Calculated properties

indium gallium silicide (In$_8$GaSi) (space group P1, No. 1) by HISS => computed bandgap energy 0.00 eV
lead cadmium tin telluride (PbCdSn$_2$Te$_4$) (space group Imma, No. 74) by DFT (LDA) (remark: doubtful) => mean density of states in a window of roughly ±0.4 eV centred on E$_F$ 0.190 states/eV per atom